Calculated properties

Formula, Symmetry, Method, Result
β-potassium silyl, -, DFT-HSE06, theoretical least direct gap 3.14 eV
SnSb2Te4, R-3m, r2SCAN+rVV10, magnetic moment 0.00 μB per atom
irarsite (IrAsS), P213, "HSE06, with r2SCAN's spin-orbit correction", theoretical band gap in the cell 2.37 eV
ordered MgTe0.75Se0.25, Pmn21, DFT-r2SCAN, formation energy -1.16 eV per atom